DFT results

formula, space group, method, largest longitudinal e [C/m²], largest longitudinal d [pC/N], largest shear d [pC/N], size of hydrostatic d [pC/N], largest longitudinal g [mV m/N], largest thickness coupling k2 [%]
DyAgTe2, P-421m, r2SCAN+rVV10 and r2SCAN, 0.32, 4.4, 15.4, 0.0, 27.7, 0.7
GeSiS4, I-4, r²SCAN, 0.07, 2.1, 10.3, 0.0, 30.9, 0.1
β-tin(II) tetraborate, -, r²SCAN, 1.76, 7.4, 15.9, 4.4, 33.5, 4.9
Ca4Bi2Te, I-42d, r2SCAN+rVV10 and r2SCAN, 0.25, 6.0, 11.4, 0.0, 36.7, 0.6